pristine TiN(100) against an amorphous SiO$_{2}$ surface carrying 4.1 OH groups per nm², initial uptake of MoCl5 after the inhibitor butylphosphonic acid (100 Pa; a full layer wherever it stays), precursor partial pressure 10 Pa
functional: transition-state theory on rev-vdW-DF2//r2SCAN+rVV10 (no better than guessing on published processes)
remark: this method missed its lab check on sticking probabilities; first steps on ideal surfaces, not a film's selectivity; one patch of a glass that a learned potential made; the slab has a lower form; this approach missed its lab check on selectivity; uptake on SiO2 is rough; uptake on TiN(100) is rough
log10(rate on TiN(100) / rate on SiO$_{2}$) at 250 °C: -53.0
log10(rate on TiN(100) / rate on SiO$_{2}$) at 400 °C: -41.6
log10(rate on TiN(100) / rate on SiO$_{2}$) at 550 °C: -34.3